DFT results

TiS2I2 in P-1, 2D sheet, 1-layer slab / rVV10 / E_vac − E_VBM: 5.88 eV
TaAt4 in C2/m / rev-vdW-DF2 (remark: doubtful: it includes the strain energy of another functional's geometry) / formation energy from the elements: -0.38 eV/atom
Mg3Ga in Fmmm / PBEsol / DOS within ~0.4 eV of EF: 0.391 states/eV per atom
BaNbP2O8 in P-3m1 / SevenNet-0 (machine-learned potential) / formation energy from the elements: -2.57 eV/atom
BaZn2AlGe in I4mm, (100) surface, thickness t = 8.9 Å / r2SCAN / work function φ: 3.37 eV
Mg3Pd, (11-20) film, about 12 Å thick / HISS (remark: doubtful) / DOS within ~0.2 eV of EF: 0.454 states/eV per atom
SrSbO2Cl in P2_1/m, (010) surface, thickness t = 6.2 Å / PBEsol / calculated direct gap Eg,dir: 3.388 eV
Rb2CaZn2S4 in C2/m / PBEsol / calculated direct gap Eg,dir: 2.369 eV
CaYSe2 in P4/mmm / vdW-DF-cx / DOS within ~0.4 eV of EF: 0.309 states/eV per atom
NbMo3As6 in Cm, neutral B at an interstitial site, 30-atom cell, μi = μi(pure element) / PBEsol / defect formation enthalpy ΔHf: 0.32 eV
Pt5Cu4 in P1, neutral Pt vacancy (site 2 of 5), supercell of 36 atoms, under platinum-rich conditions / PET-OMat-S (machine-learned potential) / defect formation enthalpy ΔHf: 1.26 eV
RaI4 in P-1 / HSE06 (remark: doubtful: it includes the strain energy of another functional's geometry) / formation energy from the elements: -1.26 eV/atom